First-principles data

Formula  Symmetry  Case  Functional  Remark  Result
Ru(CO)3 adsorbed on Ru(0001) with an O precoverage of 7.9 nm⁻²  -  1.02 nm² cell  rev-vdW-DF2  this method missed its lab check on clean surfaces; a ligand is bound by another atom than usual  change in adsorption energy relative to the clean surface (positive = weaker binding) 1.48 eV
alpha-quartz O2Si  P3221, no. 154  point defect B_i, net spin 0 μB at charge +1 and 1 μB at charge 0, in a metastable form at charge +1  HSE06 hybrid DFT  one charge is never the lowest (negative U); such barriers missed their lab check, and real ones can be far lower  Marcus activation energy for electron capture by the defect in charge state +1 0.36 eV; Marcus barrier height for hole trapping at the defect with charge 0 1.42 eV
In-Ga-Zn oxide (amorphous, 3:1:1 metal atomic ratio)  -  Zn atom (bonded to 4 O; 3.73 Å from the defect) at interstitial H (charge -1; as a hydroxyl; nearest metals Ga at 2.4 Å, Ga at 2.4 Å, In at 3.0 Å, In at 3.0 Å and Zn at 3.3 Å)  HSE06 on r²SCAN geometries  such values missed their lab check; a learned potential made the glass; metals trap two of the electrons, and in HSE06 such forms are almost never as stable as charge +1; includes a lasting rearrangement of the glass  ⁶⁷Zn quadrupole coupling constant (C_Q) -13.3 MHz
amorphous In-Zn-O with In:Zn = 1:2  -  O atom (of a hydroxyl; neighbours Zn at 1.92 Å (which has 4 O), Zn at 2.04 Å (4 O), In at 2.35 Å (6 O); H at 1.000 Å; 1.0 Å from the defect) at interstitial H (charge -1; as a hydroxyl; nearest metals Zn at 2.3 Å, Zn at 2.4 Å, In at 2.8 Å, Zn at 3.0 Å and In at 3.0 Å)  r2SCAN meta-GGA  such values missed their lab check; a learned potential made the glass; it may ionize in a larger cell; metals trap two of the electrons, and in HSE06 such forms are almost never as stable as charge +1  ¹⁷O quadrupolar coupling constant C_Q -3.95 MHz; ηQ 0.34